Simulation summary

r2SCAN+rVV10 shifted to the HSE06 gap predicts that Cl8 Pb3 Rb2 in C2/m has a n(0) of 1.79, an optical permittivity ε$_{opt}$ of 3.21, a real part of the complex refractive index at 589 nm of 1.84, a Δn (long-wavelength limit) of 0.023, a birefringence at a wavelength of 589 nm of 0.027 and a V$_{d}$ of 24. r²SCAN predicts that Ga8 Pd4 Sr1 in I4/mmm has a plasma energy ħω_p of 4.56 eV, an RMS Fermi velocity of 6.49 ×10⁵ m/s, a resistivity–mean free path product (ρλ) of 16.7 ×10⁻¹⁶ Ω m², a lowest free-carrier plasma energy of 3.67 eV, a maximum Drude plasma frequency of 4.95 eV and a ρ$_{0λ}$ along the best axis of 14.5 ×10⁻¹⁶ Ω m². r2SCAN+U predicts that Bi17 O34 W3 in P1 has a saturation magnetisation μ_0M_s of 0.013 T. r²SCAN gives F6 Fr2 Pa1 in P-3m1 a formation enthalpy of -3.65 eV per atom. r2SCAN+U shifted to the HSE06 gap gives B2 Ga1 Ni1 O6 in P-1 a refractive index at 589 nm at 59° to the c axis of 2.02, a refractive index at 589 nm at 36° to the c axis of 2.74 and a principal refractive index at 589 nm (19° from a) of 2.99. r²SCAN predicts that Pd1 Th2 in I4/mcm has a resistivity × MFP, worst axis of 14.3 ×10⁻¹⁶ Ω m². r²SCAN gives Ag2 Al1 Ca6 in Immm an Ag 4d orbital occupancy per atom of 9.9, a band center ε_4d − E$_{F}$ of occupied Ag states of -5.19 eV, an Al 3p orbital occupancy per atom of 3.6 and a band center ε_3p − E$_{F}$ of occupied Al states of -1.06 eV. r²SCAN predicts that O12 Sc6 U1 in R-3 has a G of 71.5 GPa, a Young modulus of 188 GPa, a Poisson's ratio of 0.31, a ρ of 5.14 g/cm³, a bulk modulus (K) of 169 GPa and an A$_{U}$ of 0.71. r²SCAN predicts that Au1 Mg6 Zn1 in I4/mmm has an interband part of Im ε(ω) at a photon energy of 3 eV of 3.6 and an interband part of Im ε(ω) at a photon energy of 5 eV of 1.1. r²SCAN predicts that Ba1 Nb7 O9 in P4/mmm has a barium electric field gradient (V$_{zz}$) of 1.31 ×10²¹ V/m², a barium electric field gradient (EFG) asymmetry parameter of 0.00, an unsigned quadrupole coupling constant (QCC) of Ba of 7.45 MHz and a max. NQR freq. (Ba) of 3.72 MHz. r2SCAN shifted to the HSE06 gap gives Al1 Au1 S2 in P2/c a n(0) of 2.76, an optical permittivity ε$_{opt}$ of 7.63, a real part of the complex refractive index at 589 nm of 3.08, a Δn (long-wavelength limit) of 0.371, a birefringence at a wavelength of 589 nm of 0.676 and a direct absorption edge (α = 1 μm⁻¹) of 2.17 eV. r2SCAN shifted to the HSE06 gap predicts that Bi2 Mn1 Na3 S6 in C2/m has a refractive index at 589 nm at 30° to the c axis of 2.78, a n$_{b}$(589 nm) of 3.10 and a principal refractive index at 589 nm (11° from a) of 3.37. r²SCAN predicts that Fe2 Pd1 Rh5 in I4/mmm has a resistivity × MFP, worst axis of 8.50 ×10⁻¹⁶ Ω m² and a spin polarization P of the electric current of 8 %. r²SCAN gives Fe2As3Se in Pm an elastic stiffness C11 of 275 GPa, an elastic stiffness C12 of 104 GPa, an elastic stiffness C13 of 56.7 GPa, an elastic stiffness C22 of 123 GPa, an elastic stiffness C23 of 28.5 GPa and an elastic stiffness C33 of 324 GPa. r²SCAN gives Cu2 F2 O1 in Fddd a volume of 14.6 Å^3/atom. r²SCAN gives Sb1 Si2 Ti5 in I4/mcm a volume of 16.4 Å^3/atom.